PBE run on Mo₅Ta in P2/m, [010] axis strained by +3%, remaining dimensions unchanged finished: DOS within ~0.2 eV of EF = 0.505 states/eV per atom
r2SCAN run on CoPtO₂ delafossite (remark: doubtful) finished: DOS within ~0.2 eV of EF = 0.125 states/eV per atom
rSCAN run on MnAs in P6₃/mmc finished: DOS within ~0.2 eV of EF = 0.472 states/eV per atom, average band velocity magnitude at EF = 4.791 10⁵ m/s, spin polarization near the Fermi level = 0.46 %, max. atomic spin moment ms = 3.255 Bohr magnetons; vs measured: ordered moment = 3.5 μB (NiAs type, powder, for Mn, 130 K, magnetic form factor extrapolated to zero scattering vector, neutron diffraction)
PBE run on InMg in P4/mmm, (110)-plane biaxial strain: +2% finished: DOS within ~0.2 eV of EF = 0.431 states/eV per atom, average band velocity magnitude at EF = 12.36 10⁵ m/s, energy relative to the unstrained structure = 4.583 meV atom⁻¹, avg. in-plane stress (+ = tension) = 1.540 GPa
rSCAN run on PdAuSn8 in C222, +1.6% biaxial strain in the (010) plane, other dimensions held finished: DOS within ~0.2 eV of EF = 0.375 states/eV per atom, avg. in-plane stress (+ = tension) = 2.004 GPa
LDA run on ordered Nb₀.₅Ta₀.₅C in P4/mmm, using the ZrTaC₂ cell parameters finished: DOS within ~0.2 eV of EF = 0.369 states/eV per atom, average band velocity magnitude at EF = 8.018 10⁵ m/s
PBE run on Ti₂MgCaP₄ in P4/mmm finished: DOS within ~0.2 eV of EF = 0.327 states/eV per atom, polycrystalline shear modulus in the Voigt-Reuss-Hill approximation = 50.50 GPa, Young's modulus (Voigt–Reuss–Hill average) = 127.6 GPa, elastic stiffness constant C11 = 193.0 GPa, elastic stiffness constant C12 = 33.81 GPa, elastic stiffness constant C13 = 36.86 GPa
WC run on ZrWC2 in P-6m2 finished: DOS within ~0.2 eV of EF = 0.174 states/eV per atom, average band velocity magnitude at EF = 4.822 10⁵ m/s
r2SCAN run on SnPdCuAg in F4̄3m finished: DOS within ~0.2 eV of EF = 0.316 states/eV per atom, average band velocity magnitude at EF = 10.68 10⁵ m/s
PBE run on rutile VO₂ in P4₂/mnm, strained +0.75% in shear between [001] and [110] finished: DOS within ~0.2 eV of EF = 0.512 states/eV per atom, spin polarization near the Fermi level = 96.57 %, max. atomic spin moment ms = 1.051 Bohr magnetons, energy relative to the unstrained structure = 0.221 meV atom⁻¹, tangential stress = 0.950 GPa
PBE run on Ni₄SiV₃ in Pm finished: DOS within ~0.2 eV of EF = 1.058 states/eV per atom, spin polarization near the Fermi level = -4.26 %, max. atomic spin moment ms = 0.782 Bohr magnetons
PBE+D3(BJ) run on TaTe₂ in R3̄m, uniaxial strain ∥ [112̄0]: +3% finished: DOS within ~0.2 eV of EF = 0.638 states/eV per atom, average band velocity magnitude at EF = 4.890 10⁵ m/s, energy relative to the unstrained structure = 6.542 meV atom⁻¹, uniaxial stress (+ tensile, − compressive) = 2.741 GPa
LDA (VWN) run on TaMoS3Se in P3m1 finished: DOS within ~0.2 eV of EF = 0.435 states/eV per atom
PBEsol run on Zr3CN in R-3, +0.8% uniaxial strain along [0001] finished: DOS within ~0.2 eV of EF = 0.720 states/eV per atom, energy relative to the unstrained structure = 0.817 meV atom⁻¹, uniaxial stress (+ tensile, − compressive) = 2.287 GPa
PBE run on Sn₃Sb in Pmmm finished: DOS within ~0.2 eV of EF = 0.542 states/eV per atom
LDA run on SnWSe₄ in P6̄m2, (0001)-plane biaxial strain: -2.4% finished: DOS within ~0.2 eV of EF = 0.403 states/eV per atom, avg. in-plane stress (+ = tension) = -0.841 GPa
RPBE run on TiN finished: DOS within ~0.2 eV of EF = 0.435 states/eV per atom, average band velocity magnitude at EF = 6.891 10⁵ m/s
PBE run on Pd₃Cr in R3̄m (remark: not the ground state) finished: DOS within ~0.2 eV of EF = 1.218 states/eV per atom, average band velocity magnitude at EF = 3.147 10⁵ m/s, spin polarization near the Fermi level = 24.53 %, max. atomic spin moment ms = 1.044 Bohr magnetons
r2SCAN run on γ-AlTi in P4/mmm finished: DOS within ~0.2 eV of EF = 0.800 states/eV per atom, average band velocity magnitude at EF = 4.082 10⁵ m/s, directionally averaged bare plasma frequency = 4.974 eV, Drude plasma frequency for light polarized in the basal plane = 5.170 eV, ħω_p,c = 4.559 eV, ⟨ρλ⟩ (orientational average) = 9.184 10⁻¹⁶ Ω m²
PBE run on Zr2Al in I4/mcm, -1% biaxial strain in the (001) plane finished: DOS within ~0.2 eV of EF = 1.079 states/eV per atom
GFN1-xTB (tight binding) run on CSi₂ in P3̄m1, uniaxial strain ∥ [112̄0]: +0.75% (remark: doubtful: it relaxed to a cell whose proportions differ from the given one's by over 8%) finished: DOS within ~0.2 eV of EF = 0.154 states/eV per atom, energy relative to the unstrained structure = 0.364 meV atom⁻¹, uniaxial stress (+ tensile, − compressive) = 1.302 GPa
PBEsol run on MgCu in Pm3̄m finished: DOS within ~0.2 eV of EF = 0.290 states/eV per atom, average band velocity magnitude at EF = 11.54 10⁵ m/s
MS2 run on rock-salt HfN in Fm-3m finished: DOS within ~0.2 eV of EF = 0.295 states/eV per atom, average band velocity magnitude at EF = 11.16 10⁵ m/s
LDA run on delta′-Ti₂N in I4₁/amd, (100)-plane biaxial strain: -0.5% finished: DOS within ~0.2 eV of EF = 0.433 states/eV per atom
PBEsol run on MoAg in Cmmm, +2% uniaxial strain along [001], other dimensions held finished: DOS within ~0.2 eV of EF = 0.690 states/eV per atom, average band velocity magnitude at EF = 5.488 10⁵ m/s, energy relative to the unstrained structure = 4.560 meV atom⁻¹, uniaxial stress (+ tensile, − compressive) = 4.916 GPa
PBE run on FeB-type TiB, (100)-plane biaxial strain: +2% finished: DOS within ~0.2 eV of EF = 0.544 states/eV per atom, energy relative to the unstrained structure = 12.08 meV atom⁻¹, avg. in-plane stress (+ = tension) = 8.768 GPa
LDA run on PtGeNi₂Si₄ in P2/m finished: DOS within ~0.2 eV of EF = 0.329 states/eV per atom
vdW-DF-cx run on VSiC₂ in P6₃mc, uniaxial strain ∥ [11̄00]: -2.25% finished: DOS within ~0.2 eV of EF = 0.493 states/eV per atom
PBEsol+D3 run on Cu₃Mg₃P₄ in P4̄3m finished: DOS within ~0.2 eV of EF = 0.528 states/eV per atom
PBE run on Au₃Cl₂Br in Immm finished: DOS within ~0.2 eV of EF = 0.349 states/eV per atom
LDA run on TiSi in Cmmm, strained +3.38% in shear between [010] and [001] finished: DOS within ~0.2 eV of EF = 0.524 states/eV per atom, average band velocity magnitude at EF = 4.508 10⁵ m/s, energy relative to the unstrained structure = 0.148 meV atom⁻¹, tangential stress = 0.268 GPa
rVV10 run on AsSb₃ in Cm, (100)-plane biaxial strain: -0.5% (remark: doubtful) finished: DOS within ~0.2 eV of EF = 0.104 states/eV per atom